Calculated properties

## BaAl₂ZrO₆ (space group R32)
rigid-ion Morse (force field) results
average volume per atom: 10.9 A^3/atom

## Sn₃S₂Se (space group C2/c)
PET-OMAD-S (machine-learned potential) results
compression modulus: 54 GPa

## Ir2Pd2CoNi3Si4 (space group Pmm2)
SevenNet-0 (machine-learned potential) results
average volume per atom: 12.6 A^3/atom

## HfCuCd (space group P6̄2m)
SevenNet-0 (machine-learned potential) results
remark: doubtful: it relaxed to a cell whose proportions differ from the given one's by over 8%
compression modulus: 116 GPa

## NaCdCl3 (space group R-3)
HLE17 results
conduction-band effective mass: 0.58 mₑ

## MoWCo3 (space group Cc)
EAM (force field) results
minimum optical phonon frequency ω_min at the Γ point (imaginary modes negative): 58.55 cm^-1

## Y₂Mn₃CoGa₄ (space group P4̄m2), on the lattice of Y2Mn3CoSi4
DFT (r2SCAN) results
magnetic moment per atom: 0.86 μB per atom

## RbIBr₂ (space group R3̄m)
hybrid DFT (HSE06) results
computed direct band gap: 3.276 eV

## C₁₀H₁₂N₂O₈S₂ (space group P1̄), at 2 GPa
PET-OMAD-S+D3(BJ) (machine-learned potential) results
minimum optical phonon frequency ω_min at the Γ point (imaginary modes negative): 58.38 cm^-1

## FeCoMn (space group Pnma)
DFT-PBEsol results
crystallographic density Dx: 9.446 g/cc
average nearest-neighbor distance: 2.385 Å
length of lattice vector a: 4.233 Å
b-axis lattice constant: 3.856 Å
unit cell dimension c: 7.311 Å
average Mn-site bond length (12 nearest neighbors): 2.416 Å

## Ca₂SF₂ (space group P3̄m1)
RPA@r2SCAN results
ΔHf: -3.48 eV/atom

## α-SnSe (space group Pnma), +3.38% shear strain between [010] and [001]
rev-vdW-DF2 results
conduction-band effective mass: 0.15 mₑ

## SrFeSn₂Ge (space group I4mm)
optB88-vdW results
remark: doubtful: it includes the strain energy of another functional's geometry
ΔHf: -0.29 eV/atom

## MoWCu2Rh2 (space group Imm2)
DFT (r2SCAN) results
ΔHf: 0.21 eV/atom

## Mn₂CrGeS₆ (space group R3), +3% uniaxial strain along [0001]
MACE-MPA-0 (machine-learned potential) results
E_strain: 3.428 meV atom⁻¹
uniaxial stress (+ tensile, − compressive): 2.084 GPa

## MgMnRu₂ (space group R3̄m), +3% biaxial strain in the (0001) plane
DFT-PBEsol results
average DOS within approximately ±0.4 eV of the Fermi level: 1.132 states/eV per atom
highest spin magnetic moment among all atomic sites: 2.480 μB
E_strain: 26.39 meV atom⁻¹
average in-plane stress (σxx + σyy)/2 (tensile > 0): 10.14 GPa